Calculated properties

1. cubic CeIr3B in Pm-3m: DFT (r2SCAN) magnetization M 0.05 Bohr magnetons per atom
2. CsCl-type TiAu: MS0 (remark: doubtful) magnetization M 0.56 Bohr magnetons per atom
3. tetragonal FeAg8 in I4/mmm: DFT (r2SCAN) magnetization M 0.35 Bohr magnetons per atom
4. cubic VBiO3 in Pm-3m, on the lattice of AlBiO3: DFT (r2SCAN) magnetization M 0.36 Bohr magnetons per atom
5. orthorhombic Fe6In2SnPb3 in Imm2, at 9 GPa: HSE12 (remark: not the ground state) magnetization M 1.34 Bohr magnetons per atom
6. tetragonal Mn2FeIr2CoAl2 in P-4m2: AM05 magnetization M 0.88 Bohr magnetons per atom
7. Pb2FeMoO6 in I4/m: mBEEF magnetization M 0.40 Bohr magnetons per atom
8. monoclinic MnC2N2S2 in C2/m, spins parallel: PBEsol+SOC magnetization M 0.71 Bohr magnetons per atom